Computed values

With binary-encounter-Bethe (BEB) theory on Hartree-Fock orbitals with an ωB97M-V threshold, we obtain for gaseous Co(NMe2) (name: (dimethylamido)cobalt) (remark: not checked against measurements; its ionization threshold is unsure; a ground state's spin is unsure; spin-contaminated) an electron-impact total ionization cross section (TICS) at 8 eV of 0.109 Å², an electron-impact total ionization cross section (TICS) at 10 eV of 0.675 Å², an electron-impact total ionization cross section (TICS) at 12 eV of 1.25 Å² and an electron-impact total ionization cross section (TICS) at 15 eV of 2.36 Å².

With binary-encounter-Bethe (BEB) theory on G0W0 levels//ωB97X-D3(BJ), we obtain for gaseous Mg(EtCp)2 (name: bis(ethylcyclopentadienyl)magnesium) (remark: not checked against measurements) an electron-impact total ionization cross section (TICS) at 8 eV of 0.0247 Å², an electron-impact total ionization cross section (TICS) at 10 eV of 1.44 Å², an electron-impact total ionization cross section (TICS) at 12 eV of 3.09 Å², an electron-impact total ionization cross section (TICS) at 15 eV of 7.38 Å², an electron-impact total ionization cross section (TICS) at 20 eV of 15.8 Å² and an electron-impact total ionization cross section (TICS) at 30 eV of 27.9 Å².

With binary-encounter-Bethe (BEB) theory on G0W0 levels//ωB97X-D3(BJ), we obtain for gaseous Cr(acac) (name: (acetylacetonato)chromium) (remark: not checked against measurements) an electron-impact total ionization cross section (TICS) at 8 eV of 0.265 Å², an electron-impact total ionization cross section (TICS) at 10 eV of 1.03 Å², an electron-impact total ionization cross section (TICS) at 12 eV of 2.07 Å², an electron-impact total ionization cross section (TICS) at 15 eV of 4.08 Å², an electron-impact total ionization cross section (TICS) at 20 eV of 8.39 Å² and an electron-impact total ionization cross section (TICS) at 30 eV of 14.6 Å².

Calculations on gaseous Sb(NMe2)2 (name: bis(dimethylamido)antimony) with binary-encounter-Bethe (BEB) theory on G0W0 levels//ωB97X-D3(BJ) (remark: not checked against measurements) yield an electron-impact total ionization cross section (TICS) at 8 eV of 0.339 Å², an electron-impact total ionization cross section (TICS) at 10 eV of 1.28 Å², an electron-impact total ionization cross section (TICS) at 12 eV of 2.54 Å², an electron-impact total ionization cross section (TICS) at 15 eV of 4.91 Å², an electron-impact total ionization cross section (TICS) at 20 eV of 9.91 Å² and an electron-impact total ionization cross section (TICS) at 30 eV of 16.8 Å².

Calculations on gaseous B(SiH3)2 (name: bis(silyl)boron) with binary-encounter-Bethe (BEB) theory on G0W0 levels//ωB97X-D3(BJ) (remark: not checked against measurements) yield an electron-impact total ionization cross section (TICS) at 8 eV of 0.0284 Å², an electron-impact total ionization cross section (TICS) at 10 eV of 0.349 Å², an electron-impact total ionization cross section (TICS) at 12 eV of 0.758 Å², an electron-impact total ionization cross section (TICS) at 15 eV of 2.50 Å², an electron-impact total ionization cross section (TICS) at 20 eV of 5.65 Å² and an electron-impact total ionization cross section (TICS) at 30 eV of 9.59 Å².

With binary-encounter-Bethe (BEB) theory on G0W0 levels//ωB97X-D3(BJ), we obtain for gaseous W(OMe) (name: methoxotungsten) (remark: not checked against measurements; a ground state's spin is unsure) an electron-impact total ionization cross section (TICS) at 8 eV of 0.426 Å², an electron-impact total ionization cross section (TICS) at 10 eV of 1.73 Å², an electron-impact total ionization cross section (TICS) at 12 eV of 2.90 Å², an electron-impact total ionization cross section (TICS) at 15 eV of 4.60 Å², an electron-impact total ionization cross section (TICS) at 20 eV of 7.01 Å² and an electron-impact total ionization cross section (TICS) at 30 eV of 9.93 Å².

Calculations on gaseous Bi(NH2) (name: amidobismuth) with binary-encounter-Bethe (BEB) theory on G0W0 levels//ωB97X-D3(BJ) (remark: not checked against measurements) yield an electron-impact total ionization cross section (TICS) at 8 eV of 0.0920 Å², an electron-impact total ionization cross section (TICS) at 10 eV of 0.857 Å², an electron-impact total ionization cross section (TICS) at 12 eV of 1.79 Å², an electron-impact total ionization cross section (TICS) at 15 eV of 3.16 Å², an electron-impact total ionization cross section (TICS) at 20 eV of 4.97 Å² and an electron-impact total ionization cross section (TICS) at 30 eV of 7.11 Å².

With binary-encounter-Bethe (BEB) theory on G0W0 levels//ωB97X-D3(BJ), we obtain for gaseous Zr(NEt2)2 (name: bis(diethylamido)zirconium) (remark: not checked against measurements; a ground state's spin is unsure; spin-contaminated) an electron-impact total ionization cross section (TICS) at 8 eV of 1.77 Å², an electron-impact total ionization cross section (TICS) at 10 eV of 3.49 Å², an electron-impact total ionization cross section (TICS) at 12 eV of 5.26 Å², an electron-impact total ionization cross section (TICS) at 15 eV of 9.08 Å², an electron-impact total ionization cross section (TICS) at 20 eV of 16.7 Å² and an electron-impact total ionization cross section (TICS) at 30 eV of 27.2 Å².

With binary-encounter-Bethe (BEB) theory on G0W0 levels//ωB97X-D3(BJ), we obtain for gaseous P(NEt2)2(OH) (name: bis(diethylamino)(hydroxy)phosphine) (remark: not checked against measurements) an electron-impact total ionization cross section (TICS) at 8 eV of 0.0865 Å², an electron-impact total ionization cross section (TICS) at 10 eV of 0.759 Å², an electron-impact total ionization cross section (TICS) at 12 eV of 1.75 Å², an electron-impact total ionization cross section (TICS) at 15 eV of 5.06 Å², an electron-impact total ionization cross section (TICS) at 20 eV of 12.6 Å² and an electron-impact total ionization cross section (TICS) at 30 eV of 23.7 Å².

With binary-encounter-Bethe (BEB) theory on G0W0 levels//ωB97X-D3(BJ), we obtain for gaseous Mo(cod)(CO)2 (name: dicarbonyl(1,5-cyclooctadiene)molybdenum) (remark: not checked against measurements) an electron-impact total ionization cross section (TICS) at 8 eV of 0.544 Å², an electron-impact total ionization cross section (TICS) at 10 eV of 1.98 Å², an electron-impact total ionization cross section (TICS) at 12 eV of 3.78 Å², an electron-impact total ionization cross section (TICS) at 15 eV of 7.45 Å², an electron-impact total ionization cross section (TICS) at 20 eV of 14.9 Å² and an electron-impact total ionization cross section (TICS) at 30 eV of 25.3 Å².

With binary-encounter-Bethe (BEB) theory on Hartree-Fock orbitals with an ωB97M-V threshold, we obtain for gaseous Co(iPr-amd) (name: (N,N'-diisopropylacetamidinato)cobalt) (remark: not checked against measurements; Hartree-Fock's electronic state differs from DFT's, so it's rougher) an electron-impact total ionization cross section (TICS) at 8 eV of 0.809 Å², an electron-impact total ionization cross section (TICS) at 10 eV of 1.73 Å², an electron-impact total ionization cross section (TICS) at 12 eV of 2.63 Å² and an electron-impact total ionization cross section (TICS) at 15 eV of 4.78 Å².

With binary-encounter-Bethe (BEB) theory on G0W0 levels//ωB97X-D3(BJ), we obtain for gaseous Fe(C2H4)(CO)3 (name: tricarbonyl(ethylene)iron) (remark: not checked against measurements; a ground state's spin is unsure) an electron-impact total ionization cross section (TICS) at 8 eV of 0.0720 Å², an electron-impact total ionization cross section (TICS) at 10 eV of 0.622 Å², an electron-impact total ionization cross section (TICS) at 12 eV of 1.26 Å², an electron-impact total ionization cross section (TICS) at 15 eV of 2.39 Å², an electron-impact total ionization cross section (TICS) at 20 eV of 5.78 Å² and an electron-impact total ionization cross section (TICS) at 30 eV of 11.5 Å².